First-principles data

Task: estimate the r2SCAN result for Cd7P10 (Fdd2).
Answer: NN P–P separation 2.15 angstrom and first-neighbor distance r(Cd–P) 2.53 angstrom

Q: What does r2SCAN+rVV10 give for Ba$_3$S$_7$Zr$_2$ (Cmmm)?
A: The first-neighbor distance r(Zr–S) is 2.45 angstrom and the first-neighbor distance r(Ba–S) is 3.28 angstrom.

Task: estimate the r2SCAN result for Ga$_3$PdRu$_2$ (P4/mmm).
Answer: first-neighbor distance r(Ru–Ga) 2.55 angstrom and first-neighbor distance r(Pd–Ga) 2.69 angstrom

Task: estimate the r2SCAN result for Al$_3$C$_3$Cr$_2$Ta$_4$ (C2/c).
Answer: first-neighbor distance r(Cr–C) 2.08 angstrom, first-neighbor distance r(Ta–C) 2.12 angstrom and first-neighbor distance r(Cr–Al) 2.73 angstrom